Within PET-OMAD-S (machine-learned potential), PbGe2Si5 (I-42m) is found to have a K0 of 71 GPa.
Within r2SCAN meta-GGA, ScGaSe2O6F2 (Pm) (remark: without LO-TO splitting) is found to have a highest-frequency Γ mode without LO–TO splitting of 899 cm⁻¹.